Calculated properties

r2SCAN+rVV10 shifted to the HSE06 gap run on AsCl₁₂Cs₄In (P4/mmm) finished: ordinary-ray index of refraction at a wavelength of 589 nm = 1.88, refractive index nc at 589 nm = 2.23
r2SCAN shifted to the HSE06 gap+SOC run on CaSe₅Sn₄ (Immm) finished: real part of the refractive index for E ∥ a at 589 nm = 4.55, refractive index at 589 nm for light polarized along b = 4.94, refractive index nc at 589 nm = 4.98
r2SCAN shifted to the HSE06 gap run on SrHf(AsO4)2 (P-3) finished: ordinary-ray index of refraction at a wavelength of 589 nm = 1.74, refractive index nc at 589 nm = 1.78
r2SCAN+U+rVV10 shifted to the HSE06 gap run on Cl₆CsNpV (P312) finished: ordinary-ray index of refraction at a wavelength of 589 nm = 1.68, refractive index nc at 589 nm = 1.64
r2SCAN shifted to the HSE06 gap run on magnesium metavanadate (C2/c) finished: refractive index nc at 589 nm = 2.02, index of refraction for 589 nm light polarized perpendicular to the bc-plane = 2.05, refractive index at 589 nm for light polarized along b = 2.12
r2SCAN shifted to the HSE06 gap run on AgF₅Pu (C2/c) finished: refractive index at 589 nm for light polarized along b = 1.72, n(589 nm) at 32° from c = 1.76, refractive index at 589 nm in a direction 29° from the a axis = 1.87
r2SCAN+rVV10 shifted to the HSE06 gap run on C₁₁H₁₂Cl₂ (P1̄) finished: n(589 nm) at 40° from c = 1.63, refractive index at 589 nm in a direction 42° from the a axis = 1.81, index of refraction at 589 nm along a principal axis tilted 34° from b = 1.85
r2SCAN shifted to the HSE06 gap run on EuIO₂Sb (Cmcm) finished: real part of the refractive index for E ∥ a at 589 nm = 2.41, refractive index at 589 nm for light polarized along b = 2.35, refractive index nc at 589 nm = 2.38
r2SCAN+U shifted to the HSE06 gap run on VW3(PO4)6 (P1) finished: index of refraction at 589 nm along a principal axis tilted 29° from b = 1.89, refractive index at 589 nm in a direction 58° from the a axis = 1.95, refractive index at 589 nm for light polarized nearly perpendicular to the ab plane = 2.07
r2SCAN+U+rVV10 shifted to the HSE06 gap run on CsTi(C₂O₄)₂·5H₂O (P2₁/m) finished: refractive index at 589 nm in a direction 20° from the a axis = 1.53, n(589 nm) at 13° from c = 1.65, refractive index at 589 nm for light polarized along b = 1.87
r2SCAN shifted to the HSE06 gap+SOC run on Fr2IF (P4/nmm) finished: ordinary-ray index of refraction at a wavelength of 589 nm = 1.75, refractive index nc at 589 nm = 1.74
r2SCAN+rVV10 shifted to the HSE06 gap run on ClH₂O₂Yb (Pnma) finished: real part of the refractive index for E ∥ a at 589 nm = 1.81, refractive index at 589 nm for light polarized along b = 1.82, refractive index nc at 589 nm = 1.78